First-principles data

wurtzite Al0.67Sc0.33N with La on 16.7% of the cation sites, (0001) film at -2% biaxial strain, one quasi-random Al24Sc16La8N48 cell by LDA (remark: not checked against measurements) => basal-plane static dielectric constant at fixed strain 14.50, clamped static relative permittivity along the c axis 16.81
wurtzite GaN co-doped with Mg (12.5% of cation sites) and Hf (12.5% of cation sites), cell and ions relaxed to zero stress, single Ga36Mg6Hf6N48 SQS cell by r2SCAN (remark: not checked against measurements) => basal-plane static dielectric constant at fixed strain 10.07, clamped static relative permittivity along the c axis 12.26
wurtzite AlN co-doped with Zn (8.33% of cation sites) and Hf (8.33% of cation sites), (0001) growth plane, -1% biaxial strain, disorder represented by a single quasi-random Al40Zn4Hf4N48 supercell by r2SCAN+rVV10 (remark: not checked against measurements) => basal-plane static dielectric constant at fixed strain 8.41, clamped static relative permittivity along the c axis 11.05
In-doped wurtzite AlN with In on 16.7% of cation sites, (0001) growth plane, -1% biaxial strain, disorder represented by a single quasi-random Al40In8N48 supercell by LDA (remark: not checked against measurements) => basal-plane static dielectric constant at fixed strain 8.54, clamped static relative permittivity along the c axis 9.91
B-doped wurtzite GaN with B on 16.7% of cation sites, (0001) growth plane, -3% biaxial strain, disorder represented by a single quasi-random Ga40B8N48 supercell by LDA (remark: not checked against measurements) => basal-plane static dielectric constant at fixed strain 9.14, clamped static relative permittivity along the c axis 11.46
w-Al0.67Sc0.33N with 12.5% Hf and 4.17% compensating vacancies on the cation sublattice, cell and ions relaxed to zero stress, single Al24Sc16Hf6N48 SQS cell by HSE06 => basal-plane static dielectric constant at fixed strain 9.91, clamped static relative permittivity along the c axis 19.07
hexagonal wurtzite BeO, unstrained by HSE06 (remark: not checked against measurements) => basal-plane static dielectric constant at fixed strain 6.66, clamped static relative permittivity along the c axis 7.45, high-frequency relative permittivity ε∞ perpendicular to c 2.93, high-frequency dielectric constant parallel to the c axis 2.98
wurtzite AlN with B on 16.7% of the cation sites, stress-free, one quasi-random Al40B8N48 cell by LDA => basal-plane static dielectric constant at fixed strain 8.72, clamped static relative permittivity along the c axis 10.17
wurtzite Al0.75Sc0.25N with Zn on 8.33% of the cation sites and Hf on 8.33% of the cation sites, stress-free, one quasi-random Al28Sc12Hf4Zn4N48 cell by LDA => basal-plane static dielectric constant at fixed strain 10.17, clamped static relative permittivity along the c axis 14.85
Yb-doped wurtzite AlN with Yb on 25% of cation sites, cell and ions relaxed to zero stress, single Al36Yb12N48 SQS cell by r2SCAN+rVV10 => basal-plane static dielectric constant at fixed strain 9.10, clamped static relative permittivity along the c axis 11.68
wurtzite Al0.75Sc0.25N co-doped with Ca (8.33% of cation sites) and Hf (8.33% of cation sites), cell and ions relaxed to zero stress, single Al28Sc12Hf4Ca4N48 SQS cell by r2SCAN => basal-plane static dielectric constant at fixed strain 9.90, clamped static relative permittivity along the c axis 14.18
wurtzite Ga0.75Sc0.25N with Gd on 12.5% of the cation sites, stress-free, one quasi-random Ga30Sc12Gd6N48 cell by r2SCAN+rVV10 (remark: not checked against measurements) => basal-plane static dielectric constant at fixed strain 11.31, clamped static relative permittivity along the c axis 15.09
wurtzite GaN with La on 16.7% of the cation sites, (0001) film at +3% biaxial strain, one quasi-random Ga40La8N48 cell by r2SCAN+rVV10 (remark: not checked against measurements) => basal-plane static dielectric constant at fixed strain 13.87, clamped static relative permittivity along the c axis 14.84
wurtzite GaN co-doped with Zn (8.33% of cation sites) and Ge (8.33% of cation sites), cell and ions relaxed to zero stress, single Ga40Zn4Ge4N48 SQS cell by r2SCAN+rVV10 (remark: not checked against measurements) => basal-plane static dielectric constant at fixed strain 9.85, clamped static relative permittivity along the c axis 10.96
wurtzite AlN co-doped with B (8.33% of cation sites) and Gd (8.33% of cation sites), cell and ions relaxed to zero stress, single Al40B4Gd4N48 SQS cell by LDA => basal-plane static dielectric constant at fixed strain 9.72, clamped static relative permittivity along the c axis 11.34
wurtzite GaN co-doped with Mg (8.33% of cation sites) and Ta (4.17% of cation sites), cell and ions relaxed to zero stress, single Ga42Mg4Ta2N48 SQS cell by HSE06 (remark: not checked against measurements) => basal-plane static dielectric constant at fixed strain 9.55, clamped static relative permittivity along the c axis 10.70
wurtzite-phase AlN in which 2.08% of the anions are replaced by carbon and 2.08% by oxygen, relaxed lattice, Al48CN46O simulation cell by LDA => basal-plane static dielectric constant at fixed strain 8.06, clamped static relative permittivity along the c axis 10.16
Sc-doped wurtzite AlN with Sc on 25% of cation sites, (0001) growth plane, +3% biaxial strain, disorder represented by a single quasi-random Al36Sc12N48 supercell by LDA (remark: not checked against measurements) => basal-plane static dielectric constant at fixed strain 9.85, clamped static relative permittivity along the c axis 15.54
wurtzite GaN co-doped with Ca (16.7% of cation sites) and Ti (16.7% of cation sites), cell and ions relaxed to zero stress, single Ga32Ca8Ti8N48 SQS cell by r2SCAN (remark: not checked against measurements) => basal-plane static dielectric constant at fixed strain 11.76, clamped static relative permittivity along the c axis 14.10
wurtzite Al0.75Sc0.25N co-doped with Zn (2.08% of cation sites) and Zr (2.08% of cation sites), cell and ions relaxed to zero stress, single Al34Sc12ZrZnN48 SQS cell by r2SCAN => basal-plane static dielectric constant at fixed strain 9.35, clamped static relative permittivity along the c axis 12.37
wurtzite AlN co-doped with B (16.7% of cation sites) and Lu (16.7% of cation sites), cell and ions relaxed to zero stress, single Al32B8Lu8N48 SQS cell by PBEsol => basal-plane static dielectric constant at fixed strain 10.69, clamped static relative permittivity along the c axis 14.62
wurtzite AlN, (0001) film at +1% biaxial strain by r2SCAN+rVV10 (remark: not checked against measurements) => basal-plane static dielectric constant at fixed strain 7.92, clamped static relative permittivity along the c axis 9.34
wurtzite AlN with Lu on 25% of the cation sites, stress-free, one quasi-random Al36Lu12N48 cell by LDA => basal-plane static dielectric constant at fixed strain 9.32, clamped static relative permittivity along the c axis 11.91
wurtzite GaN co-doped with Be (16.7% of cation sites) and Sn (16.7% of cation sites), cell and ions relaxed to zero stress, single Ga32Be8Sn8N48 SQS cell by LDA (remark: not checked against measurements) => basal-plane static dielectric constant at fixed strain 10.95, clamped static relative permittivity along the c axis 12.21